{"formula": "interstitial H in non-crystalline In-Sc oxide of metal ratio In:Sc = 5:1", "case": "Fermi level at the conduction band edge, relative to ½H2", "xc": "HISS", "remark": "a learned potential made the glass; not checked against measurements; some of its traps are shallow in r2SCAN, and may ionise in a larger cell", "formation energy standard deviation among defect sites, charge -1 [eV]": 0.46}
{"formula": "substitutional H on an O site in amorphous indium niobium oxide (In/Nb = 5/1)", "case": "n-type limit (EF at the CBM), references ½O2 and ½H2", "xc": "HSE06 (relaxed in HSE06)", "remark": "a learned potential made the glass; not checked against measurements; single trapped electrons weren't searched, and may be lower in hybrids; some of its traps are shallow in r2SCAN, and may ionise in a larger cell", "formation energy standard deviation among defect sites, charge -1 [eV]": 0.39}
{"formula": "interstitial F in amorphous Ga-Zn oxide (Ga:Zn = 5:1)", "case": "Fermi level at the conduction band minimum, against ½F2", "xc": "DD-PBE0", "remark": "a learned potential made the glass; not checked against measurements", "formation energy standard deviation among defect sites, charge -1 [eV]": 0.17}